With PBEsol on HSE06 geometries, we obtain for the F_i–F_i center in bixbyite In2O3 (space group Ia-3) (charge -1, spin 1/2, about C1 symmetry, nucleus: In with 6 O at 2.12 to 2.26 Å, 2.26 Å from the atom with the most spin) (remark: the isotropic part lacks core polarization) an indium-115 isotropic HFC constant of -73.6 MHz and a ¹¹⁵In anisotropic HF coupling A_aniso (A∥ = A_iso + 2A_aniso) of -1.71 MHz.